- triclinic Ga4Se7S (space group P1): PET-OMAD-S (machine-learned potential) shear modulus (Hill average) 18.31 GPa, Young's modulus (Hill average) 44.21 GPa, highest zone-centre vibration of the computed cell 370.1 cm⁻¹, energy of mixing from GaSe2 and GaS2 in the P1 structure -0.218 meV/atom, Poisson's ratio (Hill average) 0.207, longitudinal speed of sound in a polycrystal 3.151 km/s
- SrCu5 (space group F-43m), on the lattice of SrAu5: HSE06 lowest optical phonon at the zone centre (negative if imaginary) -44.93 cm⁻¹
- triclinic Zn2Hg4Se3S3 (space group P1): PBEsol energy of formation -0.38 eV/atom
- Sc4As3S (space group Cmmm), -2% biaxial strain in the (001) plane: r2SCAN lowest optical phonon at the zone centre (negative if imaginary) 119.1 cm⁻¹
- trigonal Ni2AgCuIn2 (space group P3m1), -1% equibiaxial strain in (11-20): r2SCAN (remark: without LO-TO splitting) top optical phonon 215 cm-1
- tetragonal NaBa4CuC2O10 (space group I-42m), pressure: 6 GPa: r2SCAN volume 13.6 Å³/atom
- Ca2PF (space group Pmmn): GW (G₀W₀@HSE06) calculated smallest direct gap 2.642 eV
- cubic TiIrZnAl (space group F-43m): PET-MAD-S 1.6 (machine-learned potential) shear modulus (Hill average) 50.48 GPa, Young's modulus (Hill average) 137.2 GPa, elastic constant C11 188.2 GPa, elastic constant C12 148.7 GPa, elastic constant C44 92.77 GPa, Poisson's ratio (Hill average) 0.359
- Cu2In (space group C2/c), +2.4% biaxial strain in the (010) plane: HSE12s lowest optical phonon at the zone centre (negative if imaginary) 43.89 cm⁻¹
- orthorhombic Al5PSb4 (space group Imm2): PBEsol hole mass (harmonic mean over directions) 0.297 m_e, shear modulus (Hill average) 31.44 GPa, Young's modulus (Hill average) 79.96 GPa, Poisson's ratio (Hill average) 0.272, Vickers hardness (empirical estimate) 4.747 GPa
- GaAl2P2Sb (space group I-4m2), at 2 GPa: PET-MAD-S 1.6 (machine-learned potential) volume 22.5 Å³/atom
- orthorhombic MgZn2SSe2 (space group Cmc21): vdW-DF2 hole mass (harmonic mean over directions) 0.414 m_e
- AlPt2Si2 (space group C2/m): HSE06 (remark: without LO-TO splitting) top optical phonon 478 cm-1
- trigonal nickel diselenide (space group P-3m1), -1.2% equibiaxial strain in (0001): HSE06+D3(BJ) calculated band gap 0.00 eV
- orthorhombic Al4PNSb2 (space group Amm2): PBEsol volume 20.8 Å³/atom
- monoclinic Rb2KTlI4 (space group P2/m): PBEsol energy of formation -1.41 eV/atom